Task: estimate the G₀W₀@r2SCAN result for MnZnF6 [#148] (start: r²SCAN).
Answer: G₀W₀(r²SCAN) bandgap 5.59 eV, spin-conserving Eg^dir (G0W0/r²SCAN) 5.59 eV, splitting between majority- and minority-spin conduction band minima in r²SCAN-based G0W0 0.37 eV and spin splitting ΔE_VBM (G₀W₀/r²SCAN) 0.88 eV

Q: What does G₀W₀@r2SCAN give for CaVO2 [R-3m] (start: r²SCAN)?
A: The G₀W₀(r²SCAN) bandgap is 2.87 eV, the spin-conserving Eg^dir (G0W0/r²SCAN) is 2.91 eV, the splitting between majority- and minority-spin conduction band minima in r²SCAN-based G0W0 is 0.00 eV and the spin splitting ΔE_VBM (G₀W₀/r²SCAN) is 0.00 eV.